Simulation summary

## Sc4P2SbAsO16 [Immm]
LDA results
remark: doubtful: it includes the strain energy of another functional's geometry
ΔHf: -2.8 eV/atom